[r²SCAN+rVV10] orthorhombic antiperovskite Ba3GeO: mass density = 5.45 g cm⁻³, energy above the convex hull of competing phases = -34 meV atom⁻¹, E_coh = 4.28 eV per atom
[r²SCANh] AlB (aluminum boride) [P6_3/mmc]: mass density = 2.96 g cm⁻³